Computed values

| Formula | Symmetry | Theory | Result |
|---|---|---|---|
| Al<sub>2</sub>O<sub>2</sub>CN<sub>2</sub> | Cmc2<sub>1</sub> | r²SCAN+rVV10 | atomic volume 14 Å³ per atom |
| LuRbO<sub>2</sub> | R-3m | hybrid DFT (HSE06) | calculated smallest direct band-gap energy E<sub>g</sub>,dir 5.25 eV |